PBEsol gives a sheet of WMoO6 (+0.8% biaxial strain in its plane) a hole mass (harmonic mean over directions) of 1.199 m_e, an energy relative to the unstrained cell of 1.241 meV/atom and a mean in-plane stress, positive in tension of 1.591 N/m.

r²SCAN+D3(BJ) predicts that SrK₂H₂Br₂ in P4/mmm, tetragonal (lattice parameters set to K₂CaH₂Br₂ values) has a hole mass (harmonic mean over directions) of 1.054 m_e.

PBEsol gives corundum-type gallium sesquioxide (-1.5% strain applied along the [1-100] axis) (remark: doubtful) a hole mass (harmonic mean over directions) of 1.290 m_e.

PBE gives ditantalum pentoxide (Ta₂O₅) in Cm, monoclinic a hole mass (harmonic mean over directions) of 2.265 m_e.

LDA gives an isolated sheet of BiSbI₆ (-2% uniaxial strain along the shortest lattice vector) (remark: doubtful) a hole mass (harmonic mean over directions) of 1.176 m_e.

WC gives cubic Hf3N4 in I-43d a hole mass (harmonic mean over directions) of 0.599 m_e.

LDA predicts that ordered In₀.₅Al₀.₅N in P3m1, trigonal has a hole mass (harmonic mean over directions) of 0.448 m_e.

r²SCAN predicts that Zn₄Cd₂S₃Te₃ in Cm, monoclinic (+1% equibiaxial strain in (001)) (remark: doubtful) has a hole mass (harmonic mean over directions) of 0.294 m_e.

PBE gives ordered Hf₀.₅Zr₀.₅O₂ in P2₁/m, monoclinic (-1% equibiaxial strain in (010)) (remark: doubtful: the differences between the cells may be largely numerical noise or rounding) a hole mass (harmonic mean over directions) of 1.742 m_e.

GFN1-xTB (tight binding) gives AlB₃N₄ in Pmm2, orthorhombic (pressure: 2 GPa) (remark: doubtful) a hole mass (harmonic mean over directions) of 1.340 m_e.

PBEsol predicts that In₂MgH₈ in P-3m1, trigonal has a hole mass (harmonic mean over directions) of 1.123 m_e.

PBEsol predicts that high-temperature tetragonal niobyl phosphate (strained +4.5% in shear between [001] and [100]) has a hole mass (harmonic mean over directions) of 2.156 m_e.

PBEsol gives α-germanium(II) telluride in R3m, rhombohedral (+0.75% equibiaxial strain in (0001)) a hole mass (harmonic mean over directions) of 0.145 m_e, an energy relative to the unstrained cell of 0.870 meV/atom and a mean in-plane stress, positive in tension of 0.727 GPa. Experiment gives GeTe (R3m) a hole mass of 0.3 m_e (2e+20 carriers per cm³, density-of-states).

rVV10 predicts that SnZnO2 in P4mm (at 6 GPa) (remark: doubtful) has a hole mass (harmonic mean over directions) of 0.527 m_e.

PBE predicts that HfSiC₂ in P3m1, trigonal has a hole mass (harmonic mean over directions) of 1.102 m_e.

r²SCAN gives strontium disulfide (SrS₂) in I4/mmm, tetragonal a hole mass (harmonic mean over directions) of 0.891 m_e.